DFT results

When InSe(0001) (P-6m2) on MgAl2C2(0001) is calculated with r²SCAN+rVV10 with HSE06 band edges, the valence band discontinuity ΔEv (positive if higher in InSe) is -1.11 eV and the conduction band discontinuity ΔEc (positive if higher in InSe) is -2.53 eV. When HgCdTe2(001) [zincblende (100)] on Ag2SiS3(001) is calculated with r²SCAN+rVV10 with HSE06 band edges, the valence band discontinuity ΔEv (positive if higher in HgCdTe2) is 0.828 eV and the conduction band discontinuity ΔEc (positive if higher in HgCdTe2) is -1.25 eV.